Calculated properties

ruthenium monoaluminide in No. 221, decohesion at a (110) layer of silicon atoms substituting for ruthenium, Si coverage 1.99 nm⁻², i.e. 1 per 4 surface primitive cells, neutral supercell, 2.11 Å interplanar spacing at the cut, both fracture faces terminated by Ru and Al | RPBE on rescaled r²SCAN geometries (remark: not checked against measurements; may be of another magnetic state) | change in rigid work of separation per Si atom relative to the pure crystal: -1.05 eV | σ$_{max}$ of the rigid traction–separation curve (estimated at the r²SCAN peak position): 28.1 GPa | estimated change in peak cohesive stress (σ$_{max}$ − σ$_{max}$,pure)/σ$_{max}$,pure at the r2SCAN peak-traction opening: -6.5 %